With r²SCAN, we obtain for Zr7C3S6 (P-31m) a formation energy of -1.60 eV per atom.
With r²SCAN, we obtain for monoclinic TiSi<sub>5</sub>O<sub>12</sub> (C2) a shear modulus of 33 GPa and a Young's modulus of 73 GPa.
Calculations on monoclinic Bi<sub>10</sub>MnTe<sub>7</sub> (C2/m) with HSE06 yield a calculated band gap of 0.00 eV.
Calculations on cubic Y<sub>6</sub>Cu<sub>23</sub> (Fm-3m) with r²SCAN yield a volume of 15.1 Å³ per atom.
With r²SCAN, we obtain for trigonal Sr<sub>10</sub>(O<sub>2</sub>)(PO<sub>4</sub>)<sub>6</sub> (P-3) a formation energy of -3.09 eV per atom.
With r²SCAN, we obtain for UHf3C4 (Cmmm) a shear modulus of 160 GPa and a Young's modulus of 390 GPa.
With r²SCAN, we obtain for orthorhombic MgAl<sub>2</sub>SiO<sub>6</sub> (Cmcm) a shear modulus of 123 GPa and a Young's modulus of 304 GPa.
Calculations on monoclinic Ag<sub>2</sub>HgGeS<sub>4</sub> (Pc) with DD-RSH-CAM with spin-orbit coupling yield a calculated band gap of 1.93 eV.
With r²SCAN, we obtain for tetragonal TiNiCu<sub>2</sub> (I4/mmm) a volume of 12.2 Å³ per atom.
With r2SCAN, for its lowest face, we obtain for tetragonal NaRhSi (P4/nmm) a surface energy of 0.28 J/m² and a work function of 2.44 eV.
With r2SCAN+rVV10, we obtain for tetragonal CuInSe<sub>2</sub> (P4/m) a formation energy of -0.44 eV per atom. Experimentally, CuInSe2 (I-42d) has a formation enthalpy of -200 kJ/mol.
With r²SCAN, we obtain for rhombohedral Nb<sub>2</sub>CuAl<sub>3</sub> (R-3m) a magnetic moment of 0.00 μB per atom.